| Compound | Symmetry | Case | Theory | Remark | Electron affinity [eV] |
|---|---|---|---|---|---|
| CsTaSBr4(100) surface | C2 | 11.3 Å film | r²SCAN | - | 4.50 |
| HgZn2S3 | P21 | (110) surface, 11.4 Å film | DFT-LDA | - | 4.51 |
| Sr2AsI | - | film, in (11-20) orientation,, about 9 Å thick (on the ordered crystal's own axes), with P for the outermost As | GGA-PBEsol | - | 2.22 |
| ZrSnS4 | C2/m | free-standing 2D crystal, 2 layers | TASK | - | 5.08 |
| ScAl5N6 | P31m | (10-10) surface, 9.6 Å film | DFT-LDA | - | 3.13 |
| CdHgZnS3 | P21 | (100) surface, 6.0 Å film | r²SCAN | - | 3.71 |
| AgAt | F-43m | (110) surface, 7.0 Å film | HLE17 | - | 4.69 |
| BaZnO2(100) surface | Pnma | 9.0 Å film | HISS+SOC | - | 1.45 |
| K2Pb2Ge2O7 | P-3 | (10-10) surface, 10.0 Å film | r2SCAN+rVV10 | - | 2.23 |
| Cs2S | Pnma | (010) surface, 13.2 Å film | GGA-PBEsol | - | 1.15 |
| Bi2SeO6(110) surface | Ccce | 10.7 Å film | rVV10 | - | 3.98 |
| Y2Cu2O5(010) surface | C2/m | 3.9 Å film | HSE | doubtful: this k-mesh is coarse for a metal | 4.46 |
| 4H-AgI | P63mc | free-standing 2D crystal, 2 layers | rVV10 | - | 4.29 |
| BeHgZn2S4 | R3m | (11-20) surface, 3.8 Å film | HSE | - | 3.32 |
| Hf4S4TeSe3 | - | free-standing 2D crystal | GGA-PBEsol | - | 5.09 |
| BiInSe3 | Pnma | (100) surface, 4.9 Å film | r²SCAN | - | 4.73 |
| LiBa2AgP2 | P-6m2 | (11-20) surface, 4.4 Å film | GGA-PBEsol | - | 1.89 |
| CeY3S6 | P21/m | (010) surface, 3.9 Å film | GGA-PBEsol | - | 3.86 |
| ZrSnS2Se2 | Pmn21 | sheet, 3 layers | r2SCAN+D3(BJ) | - | 6.12 |
| ScAgSe2(001) surface | P212121 | 6.5 Å film | HSE | - | 3.93 |
| AgCd2GaSe4 | Cm | (010) surface, 8.4 Å film | HSE | - | 4.06 |
| KBiSeTe(11-20) surface | R3m | 6.6 Å film | GAM | - | 3.40 |
| Bi2S3 | R-3c | (0001) surface, 12.4 Å film | HSE | - | 3.26 |
| NaHF2(001) surface | Pnnm | 5.2 Å film | SCAN+rVV10 | - | 1.02 |